First-principles data

Within HSE06 ΔSCF on r2SCAN+rVV10 geometries, a surface Hf atom (bonded to 6 O; 0.8 Å below the adsorbate-free surface's top heavy atom) beside intact adsorbed H2O2 on HfO₂(001) (monoclinic, clean surface) (0.95 nm⁻² coverage) (remark: its lab check passed, but had no case like this; the surface is metastable, as it has a lower form; at best metastable, as a reacted form is lower; a bond of the surface opens; less sure for a transition metal in a compound) is found to have a Hf 4f7/2 BE shift from the substrate signal of -0.09 eV.